We ran GGA-PBE on CaPbHfTiO₆ (I4̄, tetragonal) (remark: doubtful: the cell and its end members may not have kept one structure) and found that its CaPbTi₂O₆–CaPbHf₂O₆ mixing energy (I4̄2m endmembers as reference) is 5.841 meV atom⁻¹.